Simulation summary

Pr<sub>2</sub>Cu<sub>2</sub>Cd (space group C2/m, no. 12); r2SCAN; shortest Cu–Cu distance: 2.52 Å; NN Cu–Cd separation: 2.97 Å; NN Pr–Cu separation: 3.03 Å
Sr<sub>2</sub>InPuS<sub>5</sub> (space group Cmc2<sub>1</sub>, no. 36); r²SCAN+rVV10; NN In–S separation: 2.40 Å; NN Pu–S separation: 2.74 Å; NN Sr–S separation: 3.01 Å